According to vdW-DF3-opt2, HgZn4SeTe4 (space group Cm, #8) (remark: doubtful: the gap is so narrow that the bands may be inverted) has an electron effective mass of 0.04 electron masses.

According to MACE-MPA-0 (machine-learned potential), Cd2Zn2S3Te (space group R3m, #160) (-3% biaxial strain parallel to (0001), zero out-of-plane strain) has an energy relative to the unstrained cell of 15.10 meV/atom and a mean in-plane stress, positive in tension of -3.423 GPa.

According to HLE17, InBiO4 (space group Cmmm) has a computed band gap of 0.00 eV.

According to r2SCANh, sodium bisulfide (NaHS) (space group Cmcm, #63) has a computed smallest direct gap of 4.369 eV.